Computed values

Na2AuBr (space group Fm-3m) was studied in HSEsol, where its calculated E_g equals 1.54 eV. Within PBEsol, wurtzite indium phosphide (space group P6_3mc) (-1.6% uniaxial strain along [11-20]) is found to have a strain energy per atom of 1.819 meV atom⁻¹ and a uniaxial stress σ (positive in tension) of -1.441 GPa.